First-principles data

Task: estimate the DFT-r2SCAN result for the 119Sn Mössbauer spectrum of La2Zn5Sn (Cmcm).
Answer: δ(Sn) relative to CaSnO3 or SnO2 1.79 mm/s, tin quadrupole splitting Δ 0.67 mm/s, V_zz at the Sn nucleus -7.93 ×10²¹ V/m² and electric field gradient asymmetry η at the tin nucleus 0.34

Q: What does DFT-r2SCAN give for 119Sn Mössbauer spectroscopy of SnPd8Ge2 (C2/m)?
A: The δ(Sn) relative to CaSnO3 or SnO2 is 1.59 mm/s, the tin quadrupole splitting Δ is 0.90 mm/s, the V_zz at the Sn nucleus is -10.6 ×10²¹ V/m² and the electric field gradient asymmetry η at the tin nucleus is 0.43.

Q: What does DFT-r2SCAN give for the 119Sn Mössbauer spectrum of Sr2Cu4Ga3Sn (P-4m2)?
A: The δ(Sn) relative to CaSnO3 or SnO2 is 1.88 mm/s, the tin quadrupole splitting Δ is 1.20 mm/s, the V_zz at the Sn nucleus is -14.5 ×10²¹ V/m² and the electric field gradient asymmetry η at the tin nucleus is 0.00.

Q: What does r²SCAN+rVV10 give for 119Sn Mössbauer spectroscopy of Sn3EuCs4Se9 (R3)?
A: The δ(Sn) relative to CaSnO3 or SnO2 is 1.61 mm/s, the tin quadrupole splitting Δ is -0.87 mm/s, the V_zz at the Sn nucleus is 9.42 ×10²¹ V/m² and the electric field gradient asymmetry η at the tin nucleus is 0.84.

Q: What does DFT-r2SCAN give for the 119Sn Mössbauer spectrum of Hf4AlSn (I422)?
A: The δ(Sn) relative to CaSnO3 or SnO2 is 1.60 mm/s, the tin quadrupole splitting Δ is -0.71 mm/s, the V_zz at the Sn nucleus is 8.60 ×10²¹ V/m² and the electric field gradient asymmetry η at the tin nucleus is 0.00.

Q: What does DFT-r2SCAN give for the 119Sn Mössbauer spectrum of Hf2Ti3Sn (Fmmm)?
A: The δ(Sn) relative to CaSnO3 or SnO2 is 1.60 mm/s, the tin quadrupole splitting Δ is -0.84 mm/s, the V_zz at the Sn nucleus is 10.1 ×10²¹ V/m² and the electric field gradient asymmetry η at the tin nucleus is 0.13.

Q: What does DFT-r2SCAN give for 119Sn Mössbauer spectroscopy of SnGaIn (Fmmm)?
A: The δ(Sn) relative to CaSnO3 or SnO2 is 2.92 mm/s, the tin quadrupole splitting Δ is 0.21 mm/s, the V_zz at the Sn nucleus is -2.34 ×10²¹ V/m² and the electric field gradient asymmetry η at the tin nucleus is 0.72.

Q: What does DFT-r2SCAN give for the 119Sn Mössbauer spectrum of EuGaSn (P63/mmc)?
A: The δ(Sn) relative to CaSnO3 or SnO2 is 1.89 mm/s, the tin quadrupole splitting Δ is 0.72 mm/s, the V_zz at the Sn nucleus is -8.67 ×10²¹ V/m² and the electric field gradient asymmetry η at the tin nucleus is 0.01.

Q: What does DFT-r2SCAN give for 119Sn Mössbauer spectroscopy of SnAuSc2 (I4/mmm)?
A: The δ(Sn) relative to CaSnO3 or SnO2 is 1.83 mm/s, the tin quadrupole splitting Δ is 1.37 mm/s, the V_zz at the Sn nucleus is -16.5 ×10²¹ V/m² and the electric field gradient asymmetry η at the tin nucleus is 0.00.

Q: What does DFT-r2SCAN give for 119Sn Mössbauer spectroscopy of SnLa4 (Imma)?
A: The δ(Sn) relative to CaSnO3 or SnO2 is 1.76 mm/s, the tin quadrupole splitting Δ is 0.15 mm/s, the V_zz at the Sn nucleus is -1.74 ×10²¹ V/m² and the electric field gradient asymmetry η at the tin nucleus is 0.56.

Q: What does DFT-r2SCAN give for 119Sn Mössbauer spectroscopy of SnPt2SrSb (P4/nmm)?
A: The δ(Sn) relative to CaSnO3 or SnO2 is 1.66 mm/s, the tin quadrupole splitting Δ is 0.76 mm/s, the V_zz at the Sn nucleus is -9.21 ×10²¹ V/m² and the electric field gradient asymmetry η at the tin nucleus is 0.00.

Task: estimate the DFT-r2SCAN result for the 119Sn Mössbauer spectrum of Mg2SnGeP4 (I-4).
Answer: δ(Sn) relative to CaSnO3 or SnO2 1.59 mm/s, tin quadrupole splitting Δ 0.02 mm/s, V_zz at the Sn nucleus -0.21 ×10²¹ V/m² and electric field gradient asymmetry η at the tin nucleus 0.00